First-principles data

## La6Ni4RuAl3Sn (P-6m2), interstitial H
DFT-r2SCAN results
H binding energy (one added atom): 0.63 eV
volume change on inserting one H atom: 3.5 Å³
change in total magnetic moment of the cell on adding one H atom: 0.00 μ_B

## Rb₂LiYCl₆ (I4/m)
r²SCAN+rVV10 results
EST (hole): 0.93 eV
single-particle level of the hole polaron measured from the VBM: 2.91 eV

## MgBeC (P4/nmm)
TASK results
calculated energy difference ΔEg between the smallest direct and fundamental band gaps in TASK: 0.28 eV

## rhombohedral YOF(0001) surface (R3̄m)
r²SCAN+D4 results
specific surface energy: 0.62 J/m²

## Si: the Si(001) surface with 2 F and 2 O added, structure 9c992d
PBEsol results
energy relative to the initial configuration: -1.11 eV

## Ba₂PtH₆ (Cmce)
DFT-r2SCAN results
magnetic moment: 0.00 μB/atom

## CaNiAl₄Si₂ (P3̄m1)
DFT-r2SCAN results
formation enthalpy: -0.38 eV per atom

## NaLaS2 (I41/amd)
DFT-HSE06 results
calculated Eg^dir: 3.31 eV

## reidite (ZrSiO4) (I41/a)
DFT-r2SCAN results
formation enthalpy: -3.35 eV per atom
measured: ZrSiO4 (zircon, I41/amd): formation enthalpy -2033.4 kJ/mol (298 K)

## ThAl₂ (P6/mmm)
r²SCAN+rVV10 results
mass density: 6.80 g/cm³
cohesive energy: 5.13 eV per atom
total DOS at the Fermi energy: 0.156 per eV per atom
measured: density 6.85 g/cm³ (AlB2 type, powder, X-ray density)

## Li2HfO3 (C2/m)
DFT-r2SCAN results
magnetic moment: 0.00 μB/atom

## Cu4ZrS4 (I-42m)
r²SCAN+rVV10 results
mass density: 4.83 g/cm³
E_compound − E_competing phases: 71 meV atom⁻¹
cohesive energy: 4.56 eV per atom

## Heusler NdCu₂In(110) surface
learned potential, on a structure that it relaxed and DFT didn't results
H adsorption energy from a machine-learned potential (structure relaxed with the same potential): -0.87 eV
CH₃ adsorption energy from relaxation with a machine-learned potential: -0.06 eV
ΔE_ads(H) − ΔE_ads(CH₃) (MLIP energies, MLIP-relaxed geometry): -0.81 eV

## HF/HCOOH at 235 °C and 3000 Pa
B3LYP-D3(BJ) results
remark: the pressure is the additive's, beside 1,000 Pa of HF
helper-assisted transition-state energy on nitride: -0.34 eV
energy of the additive-mediated transition state on the oxide surface: 0.23 eV

## MgGeTeO₆ (P3̄1c)
r²SCAN+rVV10 results
shear modulus of elasticity: 82 GPa
E: 208 GPa

## CoMnSbO6 (C2)
r²SCAN+U results
maximum magnetic moment on an individual atom: 3.05 μ_B
saturation magnetic polarisation Js: 0.00 T
magnetic energy difference ΔE = E_other − EFM (lowest-energy other order): -30.5 meV per magnetic atom

## Li₃TaTe₄ (P4̄3m)
r²SCAN+rVV10 results
volume per atom: 34.6 Å3/atom

## RuOsIr2 (R3m)
DFT-r2SCAN results
formation enthalpy: -0.02 eV per atom

## ZrSn2O6 (P42/mnm)
DFT-r2SCAN results
volume per atom: 12.4 Å3/atom

## HfO2: the (−111) surface of monoclinic HfO2 with 5 F and 1 H added, and 2 O removed, structure aed510
DFT-r2SCAN results
energy relative to the initial configuration: -0.20 eV

## WS2: monolayer WS2 with 3 S removed, structure 6a137d
PBEsol results
energy relative to the initial configuration: -0.07 eV

## Cs₂Ag₃TeBr₃ (P2₁)
r²SCAN+rVV10 results
formation enthalpy: -1.02 eV per atom

## Pb2LaF7 (Cm)
DFT-r2SCAN results
formation enthalpy: -3.32 eV per atom

## B- and Ta-decorated Σ7(213̄0) boundary of Ru
DFT-PBE results
interfacial separation energy: 5.14 J/m²
grain-boundary segregation energy E_seg: -1.46 eV per solute
embrittling potency: -0.239 eV per solute
segregation energy of the most weakly bound segregant: -0.898 eV